Computed values

ordered ScAgAl<sub>0.5</sub>Ga<sub>0.5</sub> (Amm2) by DFT (r2SCAN) (remark: doubtful: the cell and its end members may not have kept one structure) -> energy of mixing from ScAgGa and ScAgAl in the P-6m2 structure -1.077 meV/atom